Simulation summary

formula & case & theory & remark & result \\
\hline
fluorinated bixbyite Y2O3(111), with 3.1 F per nm² & ligand transfer F* + AlCl(CH3)2 → CH3* + AlFCl(CH3), which hands CH3 to a top Y atom (originally bonded to 3 O and 3 F), 1.94 nm² cell & HSE06-D3(BJ)//r2SCAN+rVV10 & not checked against measurements; the ligand ends on another atom & reaction energy (from the separated reactants to the separated products) 0.86 eV \\
SiO2 on the polar faces of Al0.25Ga0.75N & N atom (bonded to 1 Al at 1.81 Å and 3 Ga at 1.92 to 2.02 Å; 2.0 Å from the defect's centre; 1.5 Å into the Al0.25Ga0.75N from the interface at the metal face (0001) of Al0.25Ga0.75N) at a Ga dangling bond (backed by three N) (charge 0; spin moment 1 μB; 0.5 Å into the Al0.25Ga0.75N from the interface at the metal face (0001) of Al0.25Ga0.75N) in a stack & PBEsol ΔSCF on HSE06 geometries & atoms' shifts narrowly missed their lab check; one small model of the interface & initial-state part of the N 1s shift (relative to the mean line inside the Al0.25Ga0.75N without the defect) -0.34 eV; final-state (screening) part of the N 1s shift (relative to the mean line inside the Al0.25Ga0.75N without the defect) 0.03 eV \\
Ge & interstitial vanadium, at the measured lattice, charge +1, spin 2, about Td symmetry, nucleus: Ge with 4 Ge at 2.43 to 2.51 Å and 1 V at 2.57 Å, 2.57 Å from the atom with the most spin, mean of 4 alike & DD-PBE0 on HSE06 geometries & a mean over unlike nuclei or directions; the isotropic part lacks core polarization & isotropic ⁷³Ge hyperfine coupling a 3.46 MHz; axial ⁷³Ge hyperfine coupling b (A∥ = a + 2b) 0.21 MHz \\
polar orthorhombic (Pca21) HfO2 with Er on 6.25% of the cation sites and compensating vacancies on 1.56% of the O sites & (111) film at +2% biaxial strain, one quasi-random Hf30Er2O63 cell, uniform polarization reversal with the polar and spacer layers swapping roles & r2SCAN+rVV10 & not checked against measurements; another path to the same state is lower & switching barrier 74.2 meV per formula unit \\
CH3OH adsorbed on Mo(321) with a precoverage of 3.6 N(CH3)2 nm⁻² & lateral cell area: 1.11 nm² & rev-vdW-DF2 & this method missed its lab check on clean surfaces & adsorption energy (negative if bound) -0.36 eV; change in adsorption energy from the clean surface (positive if weaker) 0.67 eV \\
hydrolysis of the Si–Si bond in the SiGe cluster model Si(OH)3-Si(SiH3)2GeH3 in aqueous solution & associative pathway in pure water, 3 extra explicit H2O & PBE0-D3(BJ)/SMD//B3LYP-D4 & this method missed its lab check & Gibbs energy of the product complex relative to the separated reactants (25 °C) -66.1 kJ/mol \\
amorphous 2:1:3 indium-gallium-zinc oxide & Zn atom (bonded to 4 O at 1.94 to 2.02 Å), quenched, defect-free, sample ID 4 & DFT (r2SCAN) & such values missed their lab check; a learned potential made the glass & quadrupole coupling C_Q of ⁶⁷Zn -7.2 MHz; field-gradient asymmetry η 0.41 \\
amorphous GaZnO_x (Ga/Zn = 5/1) & O atom (neighbours Ga at 1.79 Å (which has 4 O), Zn at 1.96 Å (4 O), Zn at 1.99 Å (4 O), Zn at 2.38 Å (5 O)), defect-free, melt-quenched sample 6, broadened by 1 eV, energy scale aligned to the experimental peak of ZnO & r2SCAN with a full core hole & such values missed their lab check; a learned potential made the glass & onset of the O K-edge absorption (where the cross-section reaches 0.25 Mb) 532.16 eV; centroid of the O K-edge absorption (over 528 to 548 eV) 538.52 eV; peak energy of the O K-edge absorption (the only peak) 535.1 eV \\
added oxygen atom in amorphous Ti35Si22N43 & in one cell, at the most stable site, with nearby atoms Si 1.63, Ti 2.02, Ti 2.14 Å away, without zero-point energy & PBEsol on rescaled r2SCAN geometries & not checked against measurements; a most stable site has a host atom moved to another place, and a lower one may have been missed; a learned potential made the glass & solution energy at the most stable site (per atom, from triplet O2 gas) -4.26 eV \\
short-circuited TiN(111)/wz-Al0.67Sc0.33N(0001)/TiN(111) heterostructure with each electrode terminated by its Ti plane & 8 cation planes thick, ordered alloy with zigzag chains of the rarer cation, rock-salt TiN strained to fit the film, abrupt single-domain model, with 1 N removed and 1 O added for each outermost cation at its top interface, at the top electrode & PBEsol on r2SCAN+rVV10 geometries & the same calculation in r2SCAN+rVV10 missed its lab check; the electrode is strained by up to 5.6%; a band edge is near the Fermi level in r2SCAN+rVV10, so carriers may spill into the film; includes any change in the interface's bonding & change in the electron barrier on polarization switching (pointing away from the electrode minus toward it) 0.90 eV \\
bare NiAl(110) surface & ordered monolayer of the carboxylic acid C13H10O2 (R-COOH → RCOO* + ½ H2, R = biphenyl-4-yl) & BEEF-vdW on rev-vdW-DF2 geometries & not checked against measurements; a small difference, which magnifies errors & reaction energy per added molecule (on going from 3.46 to 4.33 per nm², negative if favourable) -2.3 eV \\
Si(100)-(2×1):F with one F on each dimer atom & etch step F(g) → F (on its neighbour Si), with the surface's Si-Si parted (the first reaction of F• near the Si-Si back bond of (*Ge)(*Si)SiF2; once the site has reacted with 1 F2; Ge in place of one of the site's Si neighbours), A = 1.18 nm² per surface cell & r2SCAN+rVV10 & - & zero-point correction to the reaction energy (from the separated reactants to the product) 0.04 eV \\